Calculated properties

layered Ruddlesden-Popper perovskite Ba₄Zr₃O₁₀, (001) film at 0% biaxial strain, space group I4/mmm, the ideal Ruddlesden-Popper cell's axes a ≤ b by r2SCAN+rVV10 (remark: this method missed its lab check; r2SCAN+rVV10 missed a lab check of how strain shifts anatase's soft mode) → soft-mode frequency along a 111 cm-1, soft-mode frequency along b 111 cm-1, soft-mode frequency along c 134 cm-1, soft-mode share of the ionic permittivity along a 0.58, soft-mode share of the ionic permittivity along b 0.58, soft-mode share of the ionic permittivity along c 0.43
Y in place of Hf paired with a vacancy of O at the 180° domain wall on (110) in polar orthorhombic (Pca21) Hf0.5Zr0.5O2, with the tetragonal pattern reversed and the polar layers in register, cations ordered in planes that alternate along c, charge +1, defect at (0, 0, 0) and (0.25, -0.25, 0.25) of the non-polar parent's cell, 3-fold O site, one defect per 74 Å² of wall, wall moving with oxygen crossing the cation plane by LDA on r2SCAN+rVV10 geometries (remark: not checked against measurements; depends on the cell's width; a lower path may be missing; an upper bound; uncorrected for its images' field, which can attract the wall) → barrier for the wall to step through the defect (easier direction) 0.265 eV, barrier for the wall to step through the defect (harder direction) 1.055 eV, highest overall climb for the wall to pass the defect (easier direction) 1.170 eV, highest overall climb for the wall to pass the defect (harder direction) 1.171 eV
amorphous In-Ga-Zn oxide (In:Ga:Zn = 3:1:2), O atom (bonded to 3 In and 1 Zn; 2.89 Å from the defect) at an O vacancy (charge 0; the missing O was bonded to 3 In and 1 Ga; nearest metals In at 1.5 Å, Ga at 1.8 Å, In at 2.3 Å, In at 2.4 Å and Zn at 3.0 Å) by r2SCAN (remark: not checked against measurements; a learned potential made the glass; it may ionize in a larger cell; with the core hole its sign may differ) → initial-state O 1s binding-energy shift (relative to its element's mean in the defect-free film) 0.06 eV, initial-state O 1s binding-energy shift (relative to the same atom without the defect) -0.16 eV
cubic ZrN (zirconium mononitride) (space group Fm3̄m), in biaxial tension in (100), equal strains in the plane, free along its normal by r2SCAN (remark: past the first instability in r2SCAN) → mean in-plane true stress (at 10% biaxial strain) 32.9 GPa, mean in-plane true stress (at 12% biaxial strain) 34.6 GPa, mean in-plane true stress (at 14% biaxial strain) 35.0 GPa, mean in-plane true stress (at 16% biaxial strain) 34.9 GPa, mean in-plane true stress (at 18% biaxial strain) 34.4 GPa, mean in-plane true stress (at 20% biaxial strain) 33.3 GPa
amorphous ternary oxide containing indium and gallium in a mole ratio of 2 to 1, Ga atom (bonded to 4 O; 2.97 Å from the defect) at an O vacancy holding two H (charge 0; as two H on metals; the missing O was bonded to 4 In; nearest metals In at 2.2 Å, In at 2.2 Å, In at 2.3 Å, In at 2.4 Å and Ga at 3.7 Å) by LAK on r2SCAN geometries (remark: such values missed their lab check; a learned potential made the glass) → quadrupole coupling C_Q of ⁷¹Ga 14.1 MHz
GaP (F-43m) with Ge on 6.25% of the P sites (1.5×10²¹ cm⁻³), periodic array of neutral dopants, at the undoped r2SCAN lattice, no spin-orbit coupling by HSE06 on r2SCAN geometries (remark: not checked against measurements) → shift on doping of the lowest level into which the valence band edge splits -0.754 eV, spectral weight of the lowest level into which the valence band edge splits 14 %, shift on doping of the second-lowest level into which the valence band edge splits 0.336 eV, spectral weight of the second-lowest level into which the valence band edge splits 85 %
amorphous ternary oxide containing gallium and zinc in a mole ratio of 1 to 1, O atom (neighbours Ga at 1.80 Å (which has 4 O), Zn at 1.98 Å (4 O), Ga at 2.02 Å (5 O)), defect-free, quenched sample 6, 1 eV broadening, energy scale calibrated to ZnO's measured peak by LAK with a full core hole on r2SCAN geometries (remark: such values missed their lab check; a learned potential made the glass) → onset of the O K-edge absorption (where the cross-section reaches 0.25 Mb) 531.84 eV, centroid of the O K-edge absorption (over 528 to 548 eV) 538.54 eV, peak energy of the O K-edge absorption (1st of 3 peaks) 535.2 eV, peak energy of the O K-edge absorption (2nd of 3 peaks) 538.0 eV, peak energy of the O K-edge absorption (3rd of 3 peaks) 541.1 eV
isolated Ni adatom on Re(0001) at an A step (square microfacet) by transition-state theory on r2SCAN+rVV10 (remark: this method missed its lab check on barriers) → rate per path of hopping along the step's foot (25 °C) 0.00031 s⁻¹, rate per path of hopping along the step's foot (100 °C) 0.60 s⁻¹, rate per path of hopping along the step's foot (250 °C) 3300 s⁻¹, rate per path of hopping along the step's foot (400 °C) 390000 s⁻¹
Cu diffusion along the coincidence interface of Ru(0001) with Ti(0001), matched at 16:13 surface cells, rotated by 13.9°, Ti strained by 2.2% and 2.2% by RPBE (remark: the same calculation in r2SCAN missed its lab check; an idealized interface; metastable, as the host can rebuild around the defect) → energy of the Cu interstitial or interstitialcy above the most stable state of Cu there 0.35 eV
monoclinic (P21/c) ZrO2 with Al on 6.25% of the cation sites and compensating vacancies on 1.56% of the O sites, with the dopants filling adjacent cation planes in turn, normal to the polar phase's b axis, stress-free, Zr30Al2O63 cell by r2SCAN+rVV10 (remark: not checked against measurements) → energy relative to the polar Pca21 phase -31.9 meV per formula unit
beta-silicon nitride (space group P6₃/m), Ag at an interstitial site, charge -2, spin 1/2, about Cs symmetry, nucleus: N with 3 Si at 1.73 to 1.77 Å, 3.38 Å from the atom with the most spin, mean of 2 alike by r2SCAN on HSE06 geometries (remark: this charge is never the stable one; in a test radical the isotropic part was over 25% off the all-electron value) → isotropic ¹⁴N hyperfine coupling a 8.60 MHz, axial ¹⁴N hyperfine coupling b (A∥ = a + 2b) 1.20 MHz
an O vacancy near the interface of orthorhombic HfO2(100) on amorphous Al2O3, 4.6 Å into the orthorhombic HfO2 from interface 2, at a site bonded to 3 Hf by HSE06 (remark: one site in one model; this method missed its lab check) → transition level above valence band of amorphous Al2O3 (+1/0) 3.56 eV, transition level below conduction band of amorphous Al2O3 (+1/0) 1.88 eV, transition level above valence band of orthorhombic HfO2 (0/-2) 5.31 eV, transition level below conduction band of orthorhombic HfO2 (0/-2) 0.72 eV, transition level above valence band of amorphous Al2O3 (0/-2) 4.76 eV, transition level below conduction band of amorphous Al2O3 (0/-2) 0.68 eV
H_i in a-In-W-O (In:W = 14:1), mean over sites by HSE06 (relaxed in HSE06) (remark: a learned potential made the glass; not checked against measurements; some of its traps are shallow in r2SCAN, and may ionise in a larger cell) → energy as a hydroxyl beside two trapped electrons less that as a hydride (charge -1) -0.65 eV
YAl3N4 (space group Cm), Be on Y's site, an ordered alloy, with the pure elements as reservoirs by rev-vdW-DF2 with HSE06 band edges (remark: not checked against measurements) → formation energy with Fermi level in mid gap 0.57 eV, most stable charge with Fermi level in mid gap -1 e
gaseous Ru(NMe2)2, name: bis(dimethylamido)ruthenium by binary-encounter-Bethe (BEB) theory on G0W0 levels//ωB97X-D3(BJ) (remark: not checked against measurements) → total electron-impact ionization cross section at 8 eV 0.445 Å², total electron-impact ionization cross section at 10 eV 1.93 Å², total electron-impact ionization cross section at 12 eV 3.54 Å², total electron-impact ionization cross section at 15 eV 6.37 Å², total electron-impact ionization cross section at 20 eV 11.9 Å², total electron-impact ionization cross section at 30 eV 19.3 Å²
interstitial H near the Si(001)/HfO₂ interface, 0.8 Å into the amorphous HfO2 from interface 2, the lower (001) face of Si against HfO2, bonded to 1 O at charge +1, bonded to 2 Hf at charge -1 by HSE06 (remark: one site in one model; its depth differs with its charge; this method missed its lab check) → transition level above valence band of Si (+1/-1) 0.88 eV, transition level below conduction band of Si (+1/-1) 0.25 eV, transition level above valence band of amorphous HfO2 (+1/-1) 3.72 eV, transition level below conduction band of amorphous HfO2 (+1/-1) 1.83 eV
α-aluminium oxide (space group R3̄c), Mo at an interstitial site, net spin 1 μB at charge -1 and 0 μB at charge -2 by DD-r2SCAN (remark: one charge is never the lowest (negative U); such values missed their lab check) → relaxation energy (charge -1, from the geometry of charge -2) 1.13 eV, Huang Rhys factor (charge -1, from the geometry of charge -2) 15, effective phonon energy (charge -1, along the -1/-2 configuration coordinate) 64 meV, relaxation energy (charge -2, from the geometry of charge -1) 1.11 eV, Huang Rhys factor (charge -2, from the geometry of charge -1) 15, effective phonon energy (charge -2, along the -1/-2 configuration coordinate) 63 meV
amorphous ternary oxide containing indium and zinc in a mole ratio of 1 to 2, In atom (bonded to 5 O; to 4 O without the defect; 3.22 Å from the defect) at an O vacancy (charge +2; the missing O was bonded to 1 In and 3 Zn; nearest metals Zn at 1.6 Å, Zn at 2.2 Å, Zn at 2.2 Å, In at 3.2 Å and In at 3.3 Å) by r2SCAN (remark: not checked against measurements; a learned potential made the glass; includes a lasting rearrangement of the glass; without the cell's charged background, about 0.2 eV higher per unit of positive charge; with the core hole its sign may differ) → initial-state In 1s binding-energy shift (relative to its element's mean in the defect-free film) 0.23 eV, initial-state In 1s binding-energy shift (relative to the same atom without the defect) -0.17 eV
the aqueous cleavage of the Si-N bond of Si(NH2)(OH)2-NH2 (a cluster model of silicon nitride) by water (helped by NH3), 3 further explicit waters, etchant at 1 mol/L, associative path by PBE0-D3(BJ)/SMD//B3LYP-D4 (remark: this method missed its lab check) → Gibbs energy of the reactant complex relative to the separated reactants (25 °C) 11.6 kJ/mol, Gibbs energy of the first transition state relative to the separated reactants (Si-O forms and H transfer, 25 °C) 49.6 kJ/mol, Gibbs energy of the first intermediate relative to the separated reactants (adduct, 25 °C) 15.9 kJ/mol, Gibbs energy of the second intermediate relative to the separated reactants (adduct, 25 °C) -2.3 kJ/mol, Gibbs energy of the third transition state relative to the separated reactants (Si-N breaks, 25 °C) 9.5 kJ/mol, Gibbs energy of the product complex relative to the separated reactants (25 °C) -45.4 kJ/mol
interstitial H near the SiO₂/GaN(11̄00) interface, 1.3 Å into the GaN from interface 2, bonded to 1 N at charge +1, bonded to 3 Ga at charge -1, Fermi level at the VBM of GaN, against H2 molecules by r2SCAN (remark: one site in one model; the H stays a proton, with its electrons on the stack's own atoms; not checked against measurements) → formation energy (charge 0) 1.95 eV
slab model of the orthorhombic Pca21 ZrO₂ (111) surface (free-standing, 6 cation layers), polar axis c, 1×2 cell, with 2 × (OH⁻ added on the positive face and H⁺ added on the negative face), doped with 2 Y for Zr and 1 O vacancy per 92 Å² cell, dopants in the outermost cation layer at the polarization's negative face by r2SCAN+rVV10 (remark: not checked against measurements; includes a lasting rearrangement of the host; sensitive to the arrangement of H; the k-mesh can miss a band edge) → ionisation energy (polarization's positive face) 6.50 eV, ionisation energy (polarization's negative face) 5.83 eV, electron affinity (polarization's positive face) 2.30 eV, electron affinity (polarization's negative face) 1.64 eV, calculated band gap (counting any surface states) 4.19 eV
tetragonal HfSiO₄ (hafnium orthosilicate) (space group I4₁/amd), La at the Hf position, net spin 1 μB at charge 0 and 0 μB at charge -1 by HSE06 (remark: from an extrapolated curve; such values missed their lab check) → relaxation energy (charge -1, from the geometry of charge 0) 1.45 eV, Huang Rhys factor (charge -1, from the geometry of charge 0) 41
Pd(111) (clean surface), C atom (bonded to O and 2 C, and to Pd of the surface; C-O 1.32 Å, C-C 1.46 to 1.51 Å, C-surface Pd 2.19 Å) of intact adsorbed acetylacetone (enol), coverage 0.95 per nm² by r2SCAN on r2SCAN+rVV10 geometries → Bader charge of C (ground state) 0.70 e, Bader charge of C (with the core hole, counting its charge) -0.43 e, adsorbate's gain of Bader electrons with the core hole (which overstates the charge transfer) 0.92
a free-standing (112) film of 8 cation layers cut from tetragonal (P42/nmc) HfO2, indexed on a 3.6 × 3.6 × 5.2 Å cell, with 2 H2O taken up on each face per 36 Å² cell by LDA on r2SCAN+rVV10 geometries (remark: not checked against measurements; it may have no barrier to the lower form; sensitive to the arrangement of H; only metastable) → magnitude of the difference between its faces' vacuum levels 0.02 eV